otherwise H-covered 4H-SiC(11-20), reaction CH3* + H* → CH2* + H2(g) (elimination from an adsorbed fragment; the group's H leaves with the other site's H) at two bonded surface atoms (Si-CH3 and C-H), 1.07 nm² cell by transition-state theory on RPBE//r²SCAN+rVV10 (remark: not checked against measurements) -> decadic logarithm of the unimolecular rate constant in s⁻¹ for barrier crossing at 1100 °C -0.8, decadic logarithm of the unimolecular rate constant in s⁻¹ for barrier crossing at 1350 °C 1.7, decadic logarithm of the unimolecular rate constant in s⁻¹ for barrier crossing at 1600 °C 3.4
bare ZrN(100), etch step *Zr + *NH2 + HF(g) → *Zr-F + NH3(g) (HF turning NH2 into NH3; once the site has reacted with 2 HF), 1.36 nm² cell by transition-state theory on RPBE//r²SCAN+rVV10 (remark: not checked against measurements) -> log10 of the first-order rate constant in s⁻¹ for reaction of the adsorbed reactant at 25 °C 9.0, log10 of the first-order rate constant in s⁻¹ for reaction of the adsorbed reactant at 250 °C 11.0, log10 of the first-order rate constant in s⁻¹ for reaction of the adsorbed reactant at 600 °C 12.1
SiO₂(101) surface (α-cristobalite) bearing 4.9 OH/nm² as single silanols, reaction O-WCl4* + ZnEt2 → O-WEtCl3* + ZnEtCl (ligand swap with a co-reactant; following O-H* + WCl5 → O-WCl4* + HCl; the grafted W is bonded to one O and one OH of the surface), surface supercell of 1.63 nm² by transition-state theory on r²SCAN+rVV10 (remark: not checked against measurements) -> log₁₀ of the first-order rate constant for reaction from the adsorbed state, in s⁻¹, at 100 °C 10.2, log₁₀ of the first-order rate constant for reaction from the adsorbed state, in s⁻¹, at 200 °C 10.8, log₁₀ of the first-order rate constant for reaction from the adsorbed state, in s⁻¹, at 300 °C 11.2, log₁₀ of the first-order rate constant for reaction from the adsorbed state, in s⁻¹, at 400 °C 11.5
amorphous Si₃N₄ functionalized with NH₂ (4.3/nm²) and NH (4.3/nm²), etch step (*N)3Si(NH2) + HF(g) + H2O(g) → (*N)2SiF(NH2) + *NH + H2O(g) (HF breaking the Si-N back bond, with H2O as the proton's relay), initial d(Si-N) = 1.72, 1.75, 1.77, 1.77 Å at the reacting Si, 1.77 Å bond broken, cell area 1.16 nm² by transition-state theory on rev-vdW-DF2//r²SCAN+rVV10 (remark: r2SCAN+rVV10 missed its lab check on barriers; a higher saddle may lie on the way; a lower path may exist; a proton is already shared or passed in the adsorbed state; its edge-sharing tetrahedra may be unusually reactive; one patch of a glass that a learned potential made; one site of one small amorphous model; the surface is metastable, as it has a lower form) -> base-10 logarithm of the first-order rate constant in s⁻¹ for reaction of the adsorbed reactant at 25 °C -19.7, base-10 logarithm of the first-order rate constant in s⁻¹ for reaction of the adsorbed reactant at 250 °C -5.6, base-10 logarithm of the first-order rate constant in s⁻¹ for reaction of the adsorbed reactant at 600 °C 1.9
Si(110) whose top-layer Si atoms each carry one H, etch step OH(g) → OH (on the site's own Si and its neighbour Si), with the surface's Si-Si parted (the first reaction of OH• near the Si-Si back bond of (*Si)(*SiH)2Si(OH)), cell area 1.25 nm² by transition-state theory on rev-vdW-DF2//r²SCAN+rVV10 (remark: r2SCAN+rVV10 missed its lab check on barriers; a barrierless path may exist; a lower path may exist; another bond may react more easily; semilocal DFT tends to lower or remove radicals' barriers) -> log10 of the rate constant in reciprocal seconds for surmounting the barrier from the start of the path, at 25 °C 10.4, log10 of the rate constant in reciprocal seconds for surmounting the barrier from the start of the path, at 250 °C 11.3, log10 of the rate constant in reciprocal seconds for surmounting the barrier from the start of the path, at 600 °C 11.9
otherwise clean 1 ML Ge/Si(001)-(2×1), reaction SiHCl* → SiH* + Cl* (decomposition of an adsorbed fragment; the group's Cl moves to a surface Ge atom that is three or more bonds from its site) bridging neighbouring atoms of two dimers in one row (Ge and Ge), surface supercell of 2.36 nm² by transition-state theory on r²SCAN+rVV10 (remark: this method missed its lab check on barriers; the reference surface relaxed to a lower form) -> common logarithm of the reaction rate constant over the barrier (s⁻¹) at T = 400 °C 5.4, common logarithm of the reaction rate constant over the barrier (s⁻¹) at T = 600 °C 7.2, common logarithm of the reaction rate constant over the barrier (s⁻¹) at T = 800 °C 8.2, common logarithm of the reaction rate constant over the barrier (s⁻¹) at T = 1000 °C 9.0
hydroxylated bixbyite In₂O₃(111) (3.4 bridging OH nm⁻²), reaction O-H* + InMe2(dmp) → O-InMe(dmp)* + CH4 (first ligand exchange; dmp = 3-dimethylaminopropyl), surface supercell of 1.78 nm² by transition-state theory on r²SCAN+rVV10 (remark: this method missed its lab check on barriers; a higher saddle may lie on the way) -> log₁₀ of the first-order rate constant for reaction from the adsorbed state, in s⁻¹, at 100 °C 4.0, log₁₀ of the first-order rate constant for reaction from the adsorbed state, in s⁻¹, at 200 °C 5.8, log₁₀ of the first-order rate constant for reaction from the adsorbed state, in s⁻¹, at 300 °C 7.0, log₁₀ of the first-order rate constant for reaction from the adsorbed state, in s⁻¹, at 400 °C 7.8
Ti(0001) with a terrace I density of 0.8 per nm², etch step *TiI3 + *I → TiI4(g) (the Ti is an adatom, and takes I from the terrace), cell area 1.19 nm² by transition-state theory on r²SCAN+rVV10 (remark: not checked against measurements; r2SCAN+rVV10's magnetism here may be an artefact; the products lie above the transition state) -> log10(k [s⁻¹]) of the activated step at 25 °C 5.2, log10(k [s⁻¹]) of the activated step at 250 °C 8.3, log10(k [s⁻¹]) of the activated step at 600 °C 10.0
otherwise clean Ge (001)-2×1 surface with −3.0% in-plane lattice strain, reaction SiH2Cl* → SiH2* + Cl* (decomposition of an adsorbed fragment; the group's Cl moves to a surface Ge atom that is three or more bonds from its site, and its Si atom bonds to a surface Ge atom that is two bonds from its site) at the two atoms of one dimer (Ge-SiH2Cl and Ge-Cl), surface supercell of 2.41 nm² by transition-state theory on rev-vdW-DF2//r²SCAN+rVV10 (remark: r2SCAN+rVV10 missed its lab check on barriers; a higher saddle may lie on the way; a state with two lone dangling bonds may have a lower, spin-polarized form; other bonds change too; the reference surface relaxed to a lower form) -> common logarithm of the reaction rate constant over the barrier (s⁻¹) at T = 300 °C 3.5, common logarithm of the reaction rate constant over the barrier (s⁻¹) at T = 400 °C 4.8, common logarithm of the reaction rate constant over the barrier (s⁻¹) at T = 500 °C 5.7
otherwise unpassivated GaN(10-10) surface, reaction OH* + H* → O* + H2(g) (elimination from an adsorbed fragment; the group's H leaves with the other site's H, and its O atom bonds to that site) at two bonded surface atoms (Ga-OH and N-H), surface supercell of 1.32 nm² by transition-state theory on HSE06-D3(BJ)//r²SCAN+rVV10 (remark: not checked against measurements) -> common logarithm of the reaction rate constant over the barrier (s⁻¹) at T = 700 °C -11.7, common logarithm of the reaction rate constant over the barrier (s⁻¹) at T = 900 °C -7.6, common logarithm of the reaction rate constant over the barrier (s⁻¹) at T = 1100 °C -4.6
clean InN(0001) 2x2, In adatom model, reaction NH3(g) → NH2* + H* (dissociative adsorption; NH2 goes to the In rest atom and H to the In adatom) at an adatom and the nearest rest atom (bare In and bare In), surface supercell of 1.30 nm² by transition-state theory on RPBE//r²SCAN+rVV10 (remark: r2SCAN+rVV10 missed its lab check on barriers; the path was followed in a higher electronic state) -> log₁₀ of the first-order rate constant for reaction from the adsorbed state, in s⁻¹, at 400 °C 2.7, log₁₀ of the first-order rate constant for reaction from the adsorbed state, in s⁻¹, at 550 °C 4.5, log₁₀ of the first-order rate constant for reaction from the adsorbed state, in s⁻¹, at 700 °C 5.7
otherwise uncovered AlN(10-10), reaction B(C2H5)3(g) + NH2* → NH(B(C2H5)2)* + C2H6(g) (exchange with a surface group; the two bonds swap partners) at a surface Al atom, adsorbate on an adjacent N: H, cell area: 1.23 nm² by transition-state theory on rev-vdW-DF2//r²SCAN+rVV10 (remark: not checked against measurements) -> log10 of the first-order rate constant in s⁻¹ for barrier crossing from the adsorbed state at 1100 °C 7.4, log10 of the first-order rate constant in s⁻¹ for barrier crossing from the adsorbed state at 1350 °C 8.4, log10 of the first-order rate constant in s⁻¹ for barrier crossing from the adsorbed state at 1600 °C 9.2
hydroxylated (0001) surface of α-Al₂O₃ with a bridging OH density of 15.3 nm⁻², reaction O-H* + (O)2AlMe* → (O)3Al* + CH4 (later ligand exchange; following O-H* + AlMe3 → O-AlMe2* + CH4 and then O-H* + O-AlMe2* → (O)2AlMe* + CH4; the grafted Al is bonded to two O and one OH of the surface), surface supercell of 1.37 nm² by transition-state theory on HSE06-D3(BJ)//r²SCAN+rVV10 (remark: r2SCAN+rVV10 missed its lab check on barriers) -> common logarithm of the reaction rate constant over the barrier (s⁻¹) at T = 100 °C -0.2, common logarithm of the reaction rate constant over the barrier (s⁻¹) at T = 200 °C 2.6, common logarithm of the reaction rate constant over the barrier (s⁻¹) at T = 300 °C 4.4, common logarithm of the reaction rate constant over the barrier (s⁻¹) at T = 400 °C 5.7
hydroxylated monoclinic-phase HfO₂ (-111), OH site density 2.3 per nm² terminal plus 2.3 per nm² bridging, reaction O-H* + Cu(dmap)2 → O-Cu(dmap)* + Hdmap (first ligand exchange; dmap = 1-dimethylamino-2-propoxo), surface supercell of 1.31 nm² by transition-state theory on ωB97M-V//r²SCAN+rVV10 (remark: r2SCAN+rVV10 missed its lab check on barriers; the products lie above the transition state) -> log₁₀ of the first-order rate constant for reaction from the adsorbed state, in s⁻¹, at 100 °C 10.5, log₁₀ of the first-order rate constant for reaction from the adsorbed state, in s⁻¹, at 200 °C 11.0, log₁₀ of the first-order rate constant for reaction from the adsorbed state, in s⁻¹, at 300 °C 11.3, log₁₀ of the first-order rate constant for reaction from the adsorbed state, in s⁻¹, at 400 °C 11.5
amorphous Si₂N₂O surface with 1.7 NH₂/nm², 3.4 OH/nm² and 3.4 NH/nm², etch step (*NH)(*O)SiF2 + HF(g) + HF(g) → (*O)SiF3···*NH2 + HF(g) (HF adding across the Si-N back bond, with a second HF as the proton's relay; once the site has reacted with 1 HF), initial-state bond distances at the Si site: 1.58 and 1.60 Å to F, 1.62 Å to O, 1.68 Å to N, surface cell of 1.18 nm² by transition-state theory on HSE06-D3(BJ)//r²SCAN+rVV10 (remark: r2SCAN+rVV10 missed its lab check on barriers; a higher saddle may lie on the way; a proton is already shared or passed in the adsorbed state; its edge-sharing tetrahedra may be unusually reactive; one patch of a glass that a learned potential made; one site of one small amorphous model; the surface is metastable, as it has a lower form) -> base-10 logarithm of the first-order rate constant in s⁻¹ for reaction of the adsorbed reactant at 25 °C -11.8, base-10 logarithm of the first-order rate constant in s⁻¹ for reaction of the adsorbed reactant at 250 °C -1.5, base-10 logarithm of the first-order rate constant in s⁻¹ for reaction of the adsorbed reactant at 600 °C 3.9
hydroxylated rutile-SnO₂(110) carrying 4.7 terminal OH nm⁻² and 4.7 bridging OH nm⁻², reaction O-H* + SnH4 → O-SnH3* + H2 (first ligand exchange), surface supercell of 1.29 nm² by transition-state theory on ωB97M-V//r²SCAN+rVV10 (remark: r2SCAN+rVV10 missed its lab check on barriers; sensitive to the slab's thickness) -> log₁₀ of the first-order rate constant for reaction from the adsorbed state, in s⁻¹, at 300 °C 1.8, log₁₀ of the first-order rate constant for reaction from the adsorbed state, in s⁻¹, at 400 °C 3.3